Sr5Bi3 intermetallic (space group No. 193) was studied in r²SCAN+rVV10, where its density of states at the Fermi level equals 0.053 per eV per atom.
Within DFT (r2SCAN), UHg2 (space group P6/mmm) is found to have a density of states at the Fermi level of 0.47 per eV per atom.
Within DFT (r2SCAN), YPt2Ga2 intermetallic (space group No. 129) is found to have a density of states at the Fermi level of 0.48 per eV per atom.
Ti2Au3Zn3 (space group R3m) was studied in DFT (r2SCAN), where its density of states at the Fermi level equals 0.30 per eV per atom.
Within DFT (r2SCAN), Ba5Sr2Ag intermetallic (space group No. 55) is found to have a density of states at the Fermi level of 0.86 per eV per atom.
SrGaGe (strontium gallium germanide) (space group No. 194) was studied in DFT (r2SCAN), where its density of states at the Fermi level equals 0.33 per eV per atom.
Within DFT (r2SCAN), LaMgRhSn2 (space group P4/nmm) is found to have a density of states at the Fermi level of 0.42 per eV per atom.
Within DFT (r2SCAN), Ca2FeZnN (calcium iron zinc nitride) (space group No. 123) is found to have a density of states at the Fermi level of 0.42 per eV per atom.
Au8Sn intermetallic (space group No. 71) was studied in DFT (r2SCAN), where its density of states at the Fermi level equals 0.32 per eV per atom.
YPt4 intermetallic (space group No. 74) was studied in DFT (r2SCAN), where its density of states at the Fermi level equals 0.64 per eV per atom.
Within DFT (r2SCAN), HfAu5 (space group Cmmm) is found to have a density of states at the Fermi level of 0.41 per eV per atom.
Within DFT (r2SCAN), ScZnAl intermetallic (space group No. 194) is found to have a density of states at the Fermi level of 0.56 per eV per atom.